{"formula": "InAgSeS", "sg": "Pc, no. 7", "case": "2:2 superlattice", "xc": "AM05", "remark": "doubtful: it includes the strain energy of another functional's geometry", "formation energy [eV per atom]": -0.31}
{"formula": "CoLaGeP", "sg": "P4/nmm, no. 129", "xc": "hybrid DFT (HSE06)", "remark": "doubtful: it includes the strain energy of another functional's geometry", "formation energy [eV per atom]": -0.73}
{"formula": "BiHfSb", "sg": "P4/nmm, no. 129", "case": "1:1 superlattice", "xc": "PET-MAD-S 1.6 (machine-learned potential)", "formation energy [eV per atom]": -0.20}
{"formula": "Al2Ti", "sg": "Cmmm, no. 65", "xc": "MACE-MPA-0 (machine-learned potential)", "formation energy [eV per atom]": -0.43}
{"formula": "WMoSn2O8", "sg": "Imm2, no. 44", "case": "1:1 superlattice", "xc": "BEEF-vdW", "remark": "doubtful: it includes the strain energy of another functional's geometry", "formation energy [eV per atom]": -1.70}
{"formula": "Hf2Sn2S2Se5Te", "sg": "P3m1", "case": "4 + 4 superlattice", "xc": "rev-vdW-DF2", "formation energy [eV per atom]": -0.85}
{"formula": "CaZnOS", "sg": "P63mc", "xc": "DFT (PBEsol)", "formation energy [eV per atom]": -1.91}
{"formula": "Au10CrTi", "sg": "Pmma, no. 51", "case": "2:2 superlattice", "xc": "DFT (PBEsol)", "formation energy [eV per atom]": -0.07}
{"formula": "HfZnO3", "sg": "R3c, no. 161", "xc": "MS-B86bl", "remark": "doubtful: it includes the strain energy of another functional's geometry", "formation energy [eV per atom]": -2.50}
{"formula": "Cd2Zn4NiFe", "sg": "P4/mmm, no. 123", "xc": "PET-OMat-S (machine-learned potential)", "formation energy [eV per atom]": 0.07}
{"formula": "NiPt2Pd2Fe3", "sg": "I4mm, no. 107", "case": "1:1 superlattice", "xc": "mBEEF", "remark": "doubtful: it includes the strain energy of another functional's geometry", "formation energy [eV per atom]": -0.29}
{"formula": "NiLa", "sg": "P6_3/mmc, no. 194", "experiment": "NiLa (Cmcm): formation enthalpy -49.6 kJ/mol (298 K, high temperature calorimetry)", "xc": "RPA@PBEsol", "remark": "doubtful: it includes the strain energy of another functional's geometry", "formation energy [eV per atom]": -0.15}